InScO3 in R3c by GGA-PBEsol → density 5.657 g/cm³, mean distance to the nearest neighbour 2.074 Å, lattice constant a 5.410 Å, lattice constant c 14.44 Å, mean distance from the Sc site to its 6 nearest neighbours 2.128 Å
IrCu2 in I4/mmm, under biaxial strain of -1% in the (110) plane by GGA-PBE → density of states within about 0.2 eV of the Fermi level 0.894 states/eV per atom, mean Fermi velocity 3.757 10⁵ m/s
Na8Ti3SnO12 in C2, external pressure of 8 GPa by HSE03 → computed smallest direct gap 4.646 eV
B2NP in Cmm2 by HSE06@PBE → computed smallest direct gap 1.800 eV
HfPtSe4 in C2/m, under biaxial strain of -1.6% in the (100) plane by r2SCAN+D3(BJ) → longest distance from Pt to its first shell of neighbours 2.554 Å, strain normal to the (100) plane 1.246 %
AlBiO3 in R-3, under biaxial strain of +2.4% in the (0001) plane by PBE+D3(BJ) → computed band gap 2.76 eV
Pb4Sn2P2O13 in Imm2 by GGA-PBEsol → formation energy -1.55 eV/atom
monostrontium ruthenate in C2/m by MACE-MPA-0 (machine-learned potential) → formation energy -1.89 eV/atom
ordered AlP0.25As0.5Sb0.25 in Pm by GW (G₀W₀@PBEsol) → computed smallest direct gap 1.631 eV
YIr in Pm-3m, same cell size and shape as LuIr by BLYP (remark: doubtful: differences from other cells or methods may come from unequal k-meshes, smearings or other settings) → elastic constant C11 97.31 GPa, elastic constant C12 201.2 GPa
MoFeB2 in Pmc21, under biaxial strain of -2% in the (100) plane by GGA-PBEsol → density of states within about 0.2 eV of the Fermi level 0.607 states/eV per atom, spin polarisation near the Fermi level -38.15 %, largest spin moment on one atom 1.375 μB, energy relative to the unstrained cell 13.92 meV/atom, mean in-plane stress, positive in tension -12.22 GPa
VHfCN in P4/mmm, under biaxial strain of +2% in the (001) plane by GGA-PBE (remark: doubtful) → spin polarisation near the Fermi level 29.66 %, largest spin moment on one atom 0.473 μB, energy relative to the unstrained cell 14.33 meV/atom